Calculated properties

Formula, Space group, Functional, Result
SrYGa₄, I4̄m2, r2SCAN, Bader partial charge averaged over Sr sites 1.34 e; Bader partial charge averaged over Y sites 1.66 e; Bader partial charge averaged over Ga sites -0.75 e
Y₃ZrS₆, R3̄, r2SCAN, bulk/shear modulus ratio 2.97; longitudinal wave velocity 5.27 km/s; S-wave velocity V_S 2.54 km/s; average elastic wave velocity v_m 2.86 km/s; Debye temperature 292 K; minimal lattice thermal conductivity (k_min) 0.68 W/m-K
CaAu₇Zn₅, Imm2, r2SCAN, "occupation n_5d per Au atom 9.8; gold 5d band centre (filled states only, Fermi level at zero) -4.77 eV; occupation n_3d per Zn atom 10; zinc 3d band centre (filled states only, Fermi level at zero) -7.82 eV"
Sc₃Mg₈, R3̄m, r2SCAN, computed E_g 0.00 eV
Ni₅Ir, Cm, r2SCAN, density of states at the Fermi level with spin-orbit coupling 1.39 per eV per atom; cohesive energy with SOC 4.82 eV/atom
Mg3TiZn8, P3m1, r2SCAN, DOS(E_F) 0.35 per eV per atom
ordered BaAs₀.₅P₀.₅, Cm, r2SCAN+rVV10, average Bader volume of Ba 28.6 Å^3; average Bader volume of As 35.4 Å^3; average Bader volume of P 34.5 Å^3
La₃Ge₂Si₄, C2/m, r2SCAN, lightness in the CIE L*a*b* color space 81; redness (a*) 0.00; b* (CIELAB color) 6; C* value in CIELAB color space 6
Sr₃Fe₂RhO₉, P4/mmm, r2SCAN+U, "volume dependence of the magnetic moment, ∂ln m/∂ln V 0.47; bulk modulus B 161 GPa"
LiTlGe₂Cl₆, C2/c, r2SCAN+rVV10, nearest-neighbour bond length d(Ge–Cl) 2.35 Å; nearest-neighbour bond length d(Li–Cl) 2.44 Å; nearest-neighbour bond length d(Tl–Cl) 3.20 Å
MgCu4ZnGa2, P4/mmm, r2SCAN, plasma energy ħω_p 7.89 eV; root mean square (RMS) electron velocity on the Fermi surface 12.9 ×10⁵ m/s; product of resistivity and mean free path 10.4 ×10⁻¹⁶ Ω m²; minimum plasma frequency 7.44 eV; maximum plasma frequency 8.11 eV; resistivity–mean free path product along the best axis 9.82 ×10⁻¹⁶ Ω m²
Mg3Pd, Pnma, r2SCAN, "occupation n_4d per Pd atom 9.7; palladium 4d band centre (filled states only, Fermi level at zero) -3.37 eV"
CaCu₄Ag, F4̄3m, r2SCAN, "ε″ (interband, 0.5 eV) 48; ε″ (interband, 0.75 eV) 48; ε″ (interband, 1 eV) 47; ε″ (interband, 1.25 eV) 28; ε″ (interband, 1.5 eV) 17; ε″ (interband, 2 eV) 12"
HgVF₆, R3̄, r2SCAN shifted to the HSE06 gap, n_o(589 nm) 1.69; refractive index n_c at 589 nm 1.72
Sc2ZrPd4Ge4, Immm, r2SCAN, orbital-resolved DOS at E_F for Sc 3d (eV⁻¹ per Sc atom) 0.75; orbital-resolved DOS at E_F for Zr 4d (eV⁻¹ per Zr atom) 1.31; orbital-resolved DOS at E_F for Pd 4d (eV⁻¹ per Pd atom) 0.40; orbital-resolved DOS at E_F for Ge 4s (eV⁻¹ per Ge atom) 0.020; orbital-resolved DOS at E_F for Ge 4p (eV⁻¹ per Ge atom) 0.44
Sr2AuAs, R-3m, r2SCAN+rVV10, bulk modulus B_0 34 GPa